scandium sesquioxide in R3m, uniaxial strain ε = +2.4% along [11-20]
functional: DFT-PBE
direction-averaged hole mass mh (harmonic mean): 0.972 m_e
ΔE vs. the undeformed cell: 2.697 meV per atom
uniaxial stress σ (positive in tension): 2.904 GPa

MoSSe, nanosheet, strained +3% along both in-plane axes
functional: vdW-DF-cx
remark: doubtful
electron affinity χ: 4.2 eV